Computed values

Within HSE, InAsP2Se6 (P21) is found to have a mean distance from In to its 12 nearest neighbours of 3.658 Å. A Si-on-Se substitution in 1T-Se2Ti (#164) (1-in-18 replacement) was studied in HSE (remark: doubtful: it includes the strain energy of another functional's geometry), where its substitution energy equals 3.77 eV. A slab cut parallel to the (10-11) plane of B2Zr (ca. 13 Å thick, outermost zirconium exchanged for hafnium) was studied in GGA-PBEsol, where its density of states within about 0.2 eV of the Fermi level equals 0.210 states/eV per atom. Within r²SCAN, a neutral N interstitial in Hf4ZrC4N (R3m) (40-atom cell) is found to have a density of states within about 0.4 eV of the Fermi level of 0.136 states/eV per atom.